First-principles data

PBEsol on HSE06 geometries run on HfZrO₄ (Pc), defect pair of a scandium atom occupying a hafnium lattice site and a tantalum atom occupying a hafnium lattice site (Sc_{Hf}–Ta_{Hf}), polar orthorhombic phase, Hf and Zr in alternate (001) planes, charge -1, spin 1/2, about C1 symmetry, nucleus: O with 1 Ta at 2.13 Å, 2 Zr at 2.15 to 2.24 Å and 1 Hf at 2.25 Å, 2.13 Å from the atom with the most spin finished: isotropic ¹⁷O hyperfine constant A_iso = 1.46 MHz, anisotropic ¹⁷O hyperfine coupling constant b (A∥ = a + 2b) = -3.15 MHz, oxygen-17 quadrupole coupling constant (QCC) = 0.92 MHz, net unpaired spin inside the atomic Voronoi polyhedron = 0.038 electrons
RPBE//rev-vdW-DF2 run on reaction Ir(cod)(Cp)* → Ir(cyclo[CCH2CH2CHCHCH2CH2CH])(Cp)* + H* on Ir(111) precovered with 5.6 CO per nm², 1.61 nm² cell, cod: 1,5-cyclooctadiene finished: ΔΔE_TS (covered − clean, each vs. gas phase) = 0.54 eV
ωB97M-V/SMD//B3LYP-D4 with 12 explicit outer waters run on aqueous [Ce(C9H6NO)(H2O)6]²⁺, square antiprismatic, doublet, ligand bound by 1 phenolic O and 1 ring N; ligand, in any protonation state: 8-hydroxyquinolinate finished: total IAO charge on the outer water molecules = 0.25 e
r²SCAN run on Si-I, defect pair of gold on a lattice site and oxygen in an interstitial position (Au_{Si}–Oᵢ), in its lowest form at each charge finished: donor level (0/+) above E_v = 0.14 eV, pressure coefficient of the (+1/0) transition level relative to the valence band maximum = 0 meV/GPa, shift per unit pressure of the (+1/0) trap depth measured from the conduction band edge, E_C − E_T = -18 meV/GPa
optB86b-vdW on r2SCAN geometries run on MoSi2 (I4/mmm), Pd migration by the interstitial mechanism (remark: not checked against measurements) finished: migration energy in the (001) plane = 2.92 eV, upper-bound activation energy for migration in three dimensions = 3.48 eV
PBE0-D3(BJ)/SMD//B3LYP-D4 run on NH₃-facilitated splitting of the Si–N linkage of SiH(OH)₂-NHSiH₃ (a molecular model of silicon nitride) by water in aqueous media, 3 further explicit waters, etchant at 1 mol/L, associative path (remark: this method missed its lab check; in ωB97M-V/SMD it lies below a neighboring minimum, so is no barrier from that side) finished: ΔG(separated reactants → Si-N cleavage TS3) at 25 °C = 23.6 kJ mol⁻¹
r2SCAN+rVV10 run on HNMe2 adsorbed on AlN(0001), with OH on three in four of the top Al atoms and H2O on the rest, coverage 1.00 per nm², reacted: C2H8N (with H from the surface, unbound) (remark: not checked against measurements; the slab has an unscreened polarization field; the surface is metastable, as it has a lower form; other products may be lower) finished: adsorption energy of the reacted state relative to the gas-phase molecule (negative if exothermic) = -1.14 eV
HSE06 on r2SCAN+rVV10 geometries run on zinc blende Zn₀.₆₇Mg₀.₃₃O doped with Ge on 4.17% of cation sites, charge-compensated by cation vacancies on 4.17% of cation sites, stress-free, one quasi-random Zn28Mg16Ge2O48 cell (remark: this method missed its lab check) finished: calculated VBM–CBM gap (counting any defect levels) = 2.68 eV
HSE06 run on Ge-I, copper on a lattice site (Cu_{Ge}), with the pure elements as reservoirs (remark: an unsure finite-size correction; not checked against measurements) finished: E_f(q = 0, E_F = E_VBM) = 1.92 eV
binary-encounter-Bethe (BEB) theory on G0W0 levels//ωB97X-D3(BJ) run on gaseous Ni(MeCp), name: (methylcyclopentadienyl)nickel (remark: not checked against measurements) finished: maximum total electron-impact ionization cross section = 19.9 Å², position of the maximum in the electron ionisation cross-section = 80 eV
HSE06 run on interstitial O near the a-HfO₂/a-In₃GaZn₂O₈ interface, 5.4 Å into the amorphous In3GaZn2O8 from interface 2, bonded to 2 O at charge +2, bonded to 2 In + 1 Zn at charge -2 (remark: one site in one model; the glass itself may hold the carrier; includes a wider rearrangement of the stack; the defect moves or rebonds away from this site; not converged with the cell's size; its depth differs with its charge; this method missed its lab check) finished: (0/-2) charge transition level above the a-In₃GaZn₂O₈ VBM = 1.29 eV, E_C − E_t (0/-2, a-In₃GaZn₂O₈) = 0.97 eV, (0/-2) charge transition level above the a-HfO₂ VBM = 1.47 eV, E_C − E_t (0/-2, a-HfO₂) = 4.08 eV
RPBE run on Mo_Sc substitution at the Σ5 (310)[001] STGB in Cu3Au-type Al₃Sc, 0.95 solute atoms per nm² (remark: not checked against measurements) finished: segregation energy at the most favourable site relative to the corresponding bulk Al₃Sc site, negative if bound = -0.67 eV
DD-PBE0 on HSE06 geometries run on 4H-SiC, defect pair of an arsenic atom occupying a silicon lattice site and a vanadium atom occupying a silicon lattice site, 4H polytype, charge +1, spin 1/2, on the hexagonal site of Si and the quasi-cubic site of Si, about Cs symmetry, nucleus: Si with 4 C at 1.87 to 1.89 Å, 3.11 Å from the atom with the most spin, mean of 2 alike finished: net unpaired spin inside the atomic Voronoi polyhedron = 0.004 electrons
HSE06 run on tetragonal SrTiO₃ (I4/mcm), defect pair of a magnesium atom occupying a titanium lattice site and an oxygen monovacancy (Mg_{Ti}–V_{O}), charge +1, spin 1/2, on the O site with 4 Sr and 2 Ti at a mean 2.49 Å, about C1 symmetry, nucleus: Ti with 5 O at 1.76 to 1.95 Å, 1.94 Å from the atom with the most spin (remark: this charge is never the stable one; some of the distortion may be the host's own) finished: smallest-magnitude principal value of the ⁴⁷Ti hyperfine tensor = 5.41 MHz, principal titanium-47 hyperfine parameter of intermediate magnitude = 5.73 MHz, largest-magnitude principal value of the ⁴⁷Ti hyperfine tensor = 5.81 MHz, core spin-polarisation contribution to the ⁴⁷Ti Fermi contact term = -1.89 MHz
r²SCAN run on diffusion of the pair of substitutional Ge and a vacancy on Si sites along the (211) twin boundary in C11b WSi2 (remark: not checked against measurements; may be too low, as the bulk's cell is small) finished: ΔE_seg (reference: same defect in bulk WSi₂, negative = segregation favored) = -1.26 eV
r²SCAN run on amorphous In-Ga oxide (In:Ga = 1:5), O atom (bonded to 1 In and 2 Ga; 2.98 Å from the defect) at an O vacancy holding two H (charge 0; as two H on metals; the missing O was bonded to 1 In and 2 Ga; nearest metals Ga at 2.0 Å, In at 2.0 Å, Ga at 2.4 Å, Ga at 3.0 Å and Ga at 3.2 Å) (remark: not checked against measurements; a learned potential made the glass; with the core hole its sign may differ) finished: initial-state ΔBE(O 1s) vs. the O mean in the defect-free film = 0.34 eV, change in the atom's initial-state O 1s binding energy on introducing the defect = 0.00 eV
PBEsol on r2SCAN geometries run on Pd substituted at the Ni position in non-crystalline Ni₅₀Zr₅₀, mean over sites (remark: not checked against measurements; a learned potential made the glass; only 2 sites gave a value) finished: E_sub with μ_Pd and μ_Ni set to the bulk elements = -0.35 eV
r2SCAN+rVV10 run on o-ZrO₂ (Pca2_1) anion-codoped with N (3.12% of the anion sites) and Cl (3.12% of the anion sites), stress-free, Zr32O60N2Cl2 cell, uniform polarization reversal with the polar and spacer layers swapping roles finished: transition-state cell volume normalized per cation site = 35.39 Å^3, calculated VBM–CBM gap (at the transition state) = 4.10 eV
HSE06 (relaxed in HSE06) run on O vacancy in amorphous In–Ga–Zn–O with a cation ratio In:Ga:Zn of 2:1:3 (remark: a learned potential made the glass; not checked against measurements) finished: σ(E_m,min) over sites, single vacancy hop, q = +2 = 0.34 eV
r²SCAN run on tetragonal TaP (I4₁md), freestanding 3.04 nm (112) film, 28 atomic layers, unlike faces with the top one Ta-terminated (remark: not checked against measurements; magnetic here, unlike the bulk, perhaps spuriously) finished: formation energy per atom relative to the parent bulk crystal at 0 K = 0.152 eV/atom, energy relative to bulk, normalised to the nominal surface area (T = 0 K) = 2.35 J/m^2
rev-vdW-DF2 run on solid Cr(C5H4Me)2, molecular crystal, space group P21/c, 4 formula units per primitive cell (remark: this method missed its lab check on differences between like compounds) finished: zero-point energy difference (gas − solid) = -3.5 kJ mol⁻¹
r²SCAN run on cubic NbC (Fm-3m), vacancy-mediated zinc diffusion, on Nb's site, paired with a vacancy of Nb (remark: this method missed its lab check) finished: Q at fixed vacancy concentration = 4.31 eV
r²SCAN run on vacant O site near the interface of SiO₂ on both polar faces of GaN, 1.1 Å into the amorphous SiO2 from interface 2, the N face, (000-1), of GaN against SiO2, total charge 0, reaction: Si-Si + H2O → Si-OH + H-Si (remark: one path at one site in one model; an end point may not be fully relaxed; not checked against measurements) finished: barrier for the forward reaction = 2.00 eV
r2SCAN on r2SCAN+rVV10 geometries run on amorphous GeSe2, reaction Ge-Se + HBr → Ge-Br + H-Se of one molecule with one Ge-Se bond, at one 2.44 Å bond picked for a low product, with the attacked Ge bonded to 2 Se, and the leaving Se to 2 Ge at an angle of 94° to the bond (remark: not checked against measurements; a learned potential made the glass) finished: insertion energy of the intact molecule from the gas phase to a site beside the bond in the empty glass = 0.21 eV